Calculated properties

At the r2SCAN + one-dimensional multiphonon theory with HSE06 coupling level, an O–vacancy defect pair (O_C–Vac_Si) in 4H-silicon carbide (on a hexagonal C lattice site and a quasi-cubic Si lattice site, total spin moment 2 μB in the 0 charge state and 1 μB in the -1 charge state) (remark: other routes probably dominate; such values missed their lab check badly, and real capture can be far faster) shows a hole capture cross-section σp at 300 K via direct multiphonon emission, defect charge q = -1 before capture of 2.7e-21 cm².
According to HISS + one-dimensional multiphonon theory with HSE06 coupling, a Se-for-N substitution in β-silicon nitride (nitrogen site having 3 silicon neighbours, mean distance 1.73 Å, excess of spin-up over spin-down worth 1 μB at charge +2 and 0 μB at charge +1, charge +1 relaxed to a metastable form) (remark: such values missed their lab check badly, and real capture can be far faster) has a hole capture cross-section σp at 300 K via direct multiphonon emission, defect charge q = +1 before capture of 2.7e-18 cm².
According to r2SCAN + one-dimensional multiphonon theory with HSE06 coupling, As on O's site in beta-Ga2O3 [C2/m] (on the O site with 4 Ga neighbours at a mean 2.01 Å, net spin 0 μB at charge +3 and 1 μB at charge +2, in a metastable form at charge +2) (remark: it has rearranged away from the named sites; one charge is never the lowest (negative U); from an extrapolated curve; other routes probably dominate; such values missed their lab check badly, and real capture can be far faster) has an electron-capture cross section of the +3 charge state at 300 K, direct multiphonon process of 8.3e-17 cm².
According to HSE06 + one-dimensional multiphonon theory, a vacancy–vacancy defect pair (Vac_O–Vac_O) in IGZO [P2/m, monoclinic] (cation-ordered structure, O site coordinated by 1 Ga + 3 In (mean distance 2.15 Å) and O site coordinated by 1 Ga + 3 In (mean distance 2.15 Å), total magnetic moment 1 μB for q = +3 and 0 μB for q = +2) (remark: one charge is never the lowest (negative U); near or past the s-wave limit, so it only shows fast capture; such values missed their lab check badly, and real capture can be far faster) has an electron-capture cross section of the +3 charge state at 300 K, direct multiphonon process of 1.5e-13 cm², an electron-capture cross section of the +3 charge state at 150 K, direct multiphonon process of 1.1e-13 cm², an electron-capture cross section of the +3 charge state at 450 K, direct multiphonon process of 2.3e-13 cm², a direct multiphonon rate coefficient for electron capture at T = 300 K into the defect with initial charge q = +3 of 3.5e-06 cm³/s and a thermal activation energy of σn near 300 K, electron capture at q = +3 of 0.02 eV.
At the HSE06 + one-dimensional multiphonon theory level, a Li-for-Hf substitution in m-hafnium oxide (spin magnetic moments of 1 and 0 μB in charge states -2 and -3, respectively) (remark: one charge is never the lowest (negative U); the host also self-traps holes; from an extrapolated curve; near or past the s-wave limit, so it only shows fast capture; such values missed their lab check badly, and real capture can be far faster) shows a hole capture cross-section σp at 300 K via direct multiphonon emission, defect charge q = -3 before capture of 3.1e-12 cm², a hole capture cross-section σp at 150 K via direct multiphonon emission, defect charge q = -3 before capture of 6.3e-12 cm², a hole capture cross-section σp at 450 K via direct multiphonon emission, defect charge q = -3 before capture of 2e-12 cm², a nonradiative hole capture coefficient at 300 K, direct multiphonon emission, for a centre initially in charge state -3 of 2.1e-05 cm³/s and an apparent activation energy Eσ for hole capture at charge -3, from the cross-section near 300 K of -0.03 eV.
At the r2SCAN + one-dimensional multiphonon theory with HSE06 coupling level, a K-for-Ga substitution in gallium nitride (spin magnetic moments of 2 and 1 μB in charge states 0 and -1, respectively) (remark: the spin is unsure; from an extrapolated curve; other routes probably dominate; such values missed their lab check badly, and real capture can be far faster) shows a hole capture cross-section σp at 300 K via direct multiphonon emission, defect charge q = -1 before capture of 1.6e-15 cm².
According to r2SCAN + one-dimensional multiphonon theory with HSE06 coupling, an O vacancy defect in monoclinic zirconia (oxygen site having 4 zirconium neighbours, mean distance 2.21 Å, excess of spin-up over spin-down worth 1 μB at charge +1 and 0 μB at charge 0, charge +1 relaxed to a metastable form) (remark: other routes probably dominate; near or past the s-wave limit, so it only shows fast capture; such values missed their lab check badly, and real capture can be far faster) has an electron-capture cross section of the +1 charge state at 300 K, direct multiphonon process of 2.6e-14 cm².
At the r2SCAN + one-dimensional multiphonon theory with HSE06 coupling level, a Cr-for-Ga substitution in gallium arsenide (spin magnetic moments of 2 and 3 μB in charge states +1 and 0, respectively) (remark: may be a broken-symmetry spin state; such values missed their lab check badly, and real capture can be far faster) shows a hole capture cross-section σp at 300 K via direct multiphonon emission, defect charge q = 0 before capture of 2.1e-14 cm².
At the DD-r2SCAN + one-dimensional multiphonon theory with HSE06 coupling level, a Ga–H defect pair (Ga_Si–Hᵢ) in α-quartz silica [P3₂21, trigonal] (μ_tot(q = -1) = 1 μB, μ_tot(q = -2) = 0 μB, q = -1 in a metastable atomic configuration) (remark: one charge is never the lowest (negative U); the pair isn't bound at some charges; one vibration describes it poorly; the repulsion is overstated; depends on where the coupling is taken; such values missed their lab check badly, and real capture can be far faster) shows an electron-capture cross section of the -1 charge state at 300 K, direct multiphonon process of 5.3e-18 cm².
According to HISS + one-dimensional multiphonon theory with HSE06 coupling, a C interstitial in alpha-alumina (μ_tot(q = +2) = 0 μB, μ_tot(q = +1) = 1 μB, q = +2 in a metastable atomic configuration) (remark: the same atoms are lower as another defect; one charge is never the lowest (negative U); from an extrapolated curve; near or past the s-wave limit, so it only shows fast capture; such values missed their lab check badly, and real capture can be far faster) has an electron-capture cross section of the +2 charge state at 300 K, direct multiphonon process of 1.9e-13 cm².
According to DD-r2SCAN + one-dimensional multiphonon theory with HSE06 coupling, a C–vacancy defect pair (C_Si–Vac_Si) in silicon (spin magnetic moments of 0 and 1 μB in charge states 0 and -1, respectively) (remark: the spin is unsure; may be a broken-symmetry spin state; from an extrapolated curve; other routes probably dominate; such values missed their lab check badly, and real capture can be far faster) has a hole capture cross-section σp at 300 K via direct multiphonon emission, defect charge q = -1 before capture of 1.7e-18 cm².
According to r2SCAN + one-dimensional multiphonon theory with HSE06 coupling, a P-for-O substitution in magnesium oxide (spin magnetic moments of 1 and 2 μB in charge states +2 and +1, respectively) (remark: one charge is never the lowest (negative U); a lower electronic state was found; one vibration describes it poorly; such values missed their lab check badly, and real capture can be far faster) has a hole capture cross-section σp at 300 K via direct multiphonon emission, defect charge q = +1 before capture of 4.5e-18 cm².
At the DD-r2SCAN + one-dimensional multiphonon theory with HSE06 coupling level, a Mn-for-La substitution in hexagonal lanthanum oxide (spin magnetic moments of 2 and 3 μB in charge states +2 and +1, respectively) (remark: one charge is never the lowest (negative U); the host also self-traps holes; from an extrapolated curve; such values missed their lab check badly, and real capture can be far faster) shows a hole capture cross-section σp at 300 K via direct multiphonon emission, defect charge q = +1 before capture of 2.6e-17 cm².
According to DD-r2SCAN + one-dimensional multiphonon theory with HSE06 coupling, a vacancy of Si next to interstitial F in zinc-blende SiGe [F-43m] (an ordered alloy, net spin 0 μB at charge +1 and 1 μB at charge 0) (remark: the same atoms are lower as another defect; the carrier changes its orbital on the way; such values missed their lab check badly, and real capture can be far faster) has a hole capture cross-section σp at 300 K via direct multiphonon emission, defect charge q = 0 before capture of 7e-15 cm².